amorphous SiO2 surface carrying 4.1 × 10¹⁴ OH/cm², band of the Si-O stretch of OH bonded to Si (mixed with the bend of OH bonded to Si; motion of the slab's own bonds; the higher in wavenumber of 2 such; one mode per cell) at the reacting site before the step O-H* + SiMe3(NMe2) → O-SiMe2(NMe2)* + CH4, 1.5 nm² cell
functional: DFT-PBEsol
remark: not checked against measurements; one small patch, and a learned potential made the glass; rough, from few k-points
IR band intensity per simulation cell (sum over both field directions parallel to the surface): 41 km/mol